First-principles data

Q: What does HSE06 on r2SCAN geometries give for Cu on Ga's site at the As core of the Lomer edge dislocation in GaAs (gallium arsenide) in F-43m, No. 216 (Burgers vector 1/2⟨110⟩, line along ⟨110⟩, glide plane (001), core structure: 5/7 ring, one defect per 16.0 Å of line) (remark: not checked against measurements; the crystal between the cell's cores is strongly sheared)?
A: The thermodynamically stable defect charge state at the core, EF at 47% of the band gap above the VBM is -2 e, the most stable charge state in the bulk with the Fermi level 47% of the way up the gap is -2 e, the charge transition level ε(0/-1) in the bulk, relative to the VBM is 0.12 eV and the charge transition level ε(-1/-2) in the bulk, relative to the VBM is 0.49 eV.

Task: estimate the HSE06 on r2SCAN geometries result for N on Si's site at the perfect screw dislocation in SiC (silicon carbide) in F-43m, No. 216 (Burgers vector 1/2⟨110⟩, line along ⟨110⟩, core structure: glide set, reconstructed with a double period, one defect per 12.3 Å of line) (remark: not checked against measurements).
Answer: most stable charge state at the dislocation core with the Fermi level at mid-gap 1 e, lowest-formation-energy charge state in the bulk crystal, EF at midgap 1 e, Fermi level above the bulk VBM at which the defect at the core changes between charge states +2 and +1 0.83 eV, Fermi level above the bulk VBM at which the defect at the core changes between charge states +1 and 0 1.70 eV, Fermi level above the bulk VBM at which the defect at the core changes between charge states 0 and -1 1.78 eV and charge transition level ε(+1/0) in the bulk, relative to the VBM 1.86 eV

Q: What does HSE06 on r2SCAN geometries give for interstitial Ti at the perfect 60° dislocation in Si (silicon) in Fd-3m, No. 227 (Burgers vector 1/2⟨110⟩, line along ⟨110⟩, glide plane (111), core structure: glide set, with a 5/7 ring and its core atoms paired along the line, one defect per 15.4 Å of line) (remark: not checked against measurements)?
A: The most stable charge state at the dislocation core with the Fermi level at mid-gap is 1 e, the lowest-formation-energy charge state in the bulk crystal, EF at midgap is 1 e, the charge transition level ε(+2/+1) in the bulk, relative to the VBM is 0.14 eV and the charge transition level ε(+1/0) in the bulk, relative to the VBM is 1.07 eV.